Simulation summary

According to r2SCAN+rVV10, a tantalum interstitial in rhombohedral Sb₂Te₃ has a Q_Bader(Ta), q = +3 of 1.32 e, a Q_Bader(Ta), q = +2 of 1.28 e, a Q_Bader(Ta), q = 0 of 1.17 e and a Q_Bader(Ta), q = -1 of 1.12 e.
At the r2SCAN level, a substitutional tantalum impurity at the aluminum site in α-AlF₃ shows a Q_Bader(Ta), q = +2 of 3.36 e, a Q_Bader(Ta), q = +1 of 2.88 e, a Q_Bader(Ta), q = 0 of 2.31 e, a Q_Bader(Ta), q = -1 of 1.66 e and a Q_Bader(Ta), q = -2 of 1.16 e.
At the r2SCAN level, Ta on Ga's site in CuAu-ordered GaAlAs2 (P-4m2) (an ordered alloy) shows a Q_Bader(Ta), q = +2 of 1.59 e, a Q_Bader(Ta), q = +1 of 1.47 e and a Q_Bader(Ta), q = 0 of 1.29 e.
According to r2SCAN, a tantalum interstitial in tetragonal PbTiO₃ (remark: this charge state isn't settled) has a Q_Bader(Ta), q = -1 of 1.54 e.
According to r2SCAN+rVV10, Ta on In's site in zinc-blende InSb (F-43m) has a Q_Bader(Ta), q = +2 of 1.19 e, a Q_Bader(Ta), q = +1 of 1.12 e and a Q_Bader(Ta), q = 0 of 1.02 e.